First-principles data

Task: estimate the RPBE//rev-vdW-DF2 result for the dissociative step O2* → 2 O* on the Ir(211) slab precovered to 1.6 MeCp nm⁻² (cell cross-section 1.82 nm^2) (remark: not checked against measurements; an adsorbed state may be short-lived).
Answer: ΔE_r (each adsorbed species calculated separately) -2.54 eV

Q: What does r2SCAN+rVV10 give for the reaction CH3* → CH2* + H* (decomposition of an adsorbed fragment; the group's H moves to a surface Ga atom that is two bonds from its site, and its C atom bonds to a surface Sb atom that is bonded to its site) at two bonded surface atoms (Ga-CH3 and Sb-H) on otherwise unpassivated GaSb(110) surface (periodic surface cell, 1.58 nm²) (remark: not checked against measurements)?
A: The reaction energy is 1.22 eV.